compound	symmetry	method	remark	excess enthalpy over a mechanical mixture of Cmcm YRe2SiC and Cmcm YRe2GeC [meV per atom]
Y2Re4SiGeC2	Amm2	r2SCAN	doubtful: the cell and its end members may not have kept one structure	-1.243